At the DD-PBE0 on HSE06 geometries level, the point defect Ir_{Si} in Si (silicon) (charge 0, spin 1/2, about C3v symmetry, nucleus: Si with 1 Ir at 2.34 Å and 3 Si at 2.35 Å, 2.34 Å from the atom with the most spin) shows a Voronoi atomic spin population ρ of 0.174 electrons.

According to HSE, the point defect Ca_{Hf} in monoclinic hafnium dioxide [P2₁/c, No. 14] (remark: a charge may not be stable) has a max. stable charge state q of 2 e.

According to HSE, the point defect Oᵢ in ZnO (zinc(II) oxide) (charge +1, spin 1/2, about C1 symmetry, nucleus: O with 1 O at 1.32 Å and 2 Zn at 2.07 Å, part of the defect and with the most spin, mean of 2 alike) has a ¹⁷O principal hyperfine coupling constant (smallest in magnitude) of 38.0 MHz, a principal component of A(¹⁷O) with the second-largest magnitude of 40.5 MHz, a largest-magnitude principal value of the ¹⁷O hyperfine tensor of -198 MHz and a core contribution to the ¹⁷O Fermi contact term of 64.7 MHz.

At the ωB97M-V//ωB97X-D3(BJ) level, the gas-phase dissociation Zr(OEt)4⁻ → Zr(OEt)3⁻ + OEt (remark: not checked against measurements; a structure keeps a stray imaginary mode; the ion is at best metastable) shows a ΔE of dissociation at 0 K of 4.07 eV.